Simulation summary

MoP [P-6m2], free-standing 0.48 nm thick (0001) film, 3 atomic layers, both faces P-terminated, 300 K, current along [11-20] by PBEsol on rescaled r2SCAN geometries (remark: not checked against measurements; a lower magnetic state may have been missed) -> ballistic conductance per unit width G/W 7.94 G₀/nm, ballistic conductance normalised to cross-sectional area 1.30 ×10¹⁵ S/m², Sharvin conductance per unit area relative to the bulk value 2.07, conductivity normalised by its bulk value at the same constant τ 1.20
rutile TiO2 supercell (16 formula units) with 1 Sr substituting for Ti and 2 F for O, lowest-energy arrangement identified, zero stress, space group P1, ideal rutile cell setting with a ≤ b by PBEsol on r2SCAN+rVV10 geometries (remark: this method missed its lab check; the rutile cell can't hold a distortion that may lower it) -> optical dielectric constant along the a axis 6.47, ε^∞_bb 6.43, clamped-ion dielectric constant in the c direction 7.55
Ga2O3 in the amorphous state, Ga atom (bonded to 5 O; 2.39 Å from the defect) at an O vacancy holding one H (charge -1; as H on metal; the missing O was bonded to 3 Ga; nearest metals Ga at 1.8 Å, Ga at 1.9 Å, Ga at 2.4 Å, Ga at 3.3 Å and Ga at 3.6 Å) by r²SCAN (remark: such values missed their lab check; a learned potential made the glass; metals trap two of the electrons, and in HSE06 such forms are almost never as stable as charge +1; the sign means little, as η is near 1) -> C_Q(⁷¹Ga) 6.6 MHz, η (EFG) 1
gaseous SeO2Br2, name: dibromodioxoselenium by ωB97M-V//ωB97X-D3(BJ) (remark: the ion is at best metastable) -> cation energy change on optimisation from the neutral molecule's geometry -0.68 eV
bare (110) face of molybdenum, reaction Mo(CO)6 → Mo(CO)5* + CO* at a full inhibitor layer of CF3COOH (bound by CF3COOH → C2OF3* + O* + ½ H2; 3.9 per nm²), 10 Pa gas pressure, 1.54 nm² cell by transition-state theory on r2SCAN+rVV10 (remark: not checked against measurements; from a constrained structure, not a true saddle; with estimated vibrations) -> Arrhenius parameter Ea for the rate constant from the adsorbed state at 250 °C 1.11 eV, log10 of the pre-exponential factor for the reaction from the adsorbed state in s⁻¹ at 250 °C 9.0, common logarithm of the forward reaction rate coefficient (per second, from the adsorbed state) at 250 °C -1.8, log10 of the reverse rate constant in s⁻¹ at 250 °C 5.8, log10(r_fwd / s⁻¹) per site at 250 °C, reverse reaction neglected -8.9
free-standing (-101) slab of monoclinic (P21/c) ZrO2 with 6 cation layers, uncovered surfaces by r2SCAN+rVV10 (remark: not checked against measurements) -> mean cation–O bond length for 2-coordinate O at the surface 2.00 Å, mean Bader charge of 2-coordinate oxygen at the surface -1.29 e, mean cation–O bond length for 3-coordinate O at the surface 2.11 Å, mean Bader charge of 3-coordinate oxygen at the surface -1.31 e
Ir(EtCp)(chd) adsorbed on Ir(211), chd: 1,3-cyclohexadiene by rev-vdW-DF2 -> shortest bond from adsorbate Ir to surface Ir 2.62 Å, shortest adsorbate-to-substrate C–Ir bond distance 2.11 Å, longest C–C bond in the adsorbed species 1.53 Å, longest Ir-C bond length in the adsorbate 2.29 Å, carbon–hydrogen bond length in the adsorbate 1.14 Å
an isolated pair of neutral Mn and As atoms, lowest electronic state found, relative to the separate atoms by scalar-relativistic MP2 (remark: not checked against measurements) -> interaction energy ΔE_int at 0.4 Å 2656.6 eV, interaction energy ΔE_int at 0.45 Å 1839.6 eV, interaction energy ΔE_int at 0.5 Å 1313.9 eV, interaction energy ΔE_int at 0.6 Å 732.3 eV, interaction energy ΔE_int at 0.7 Å 443.6 eV, interaction energy ΔE_int at 0.8 Å 275.0 eV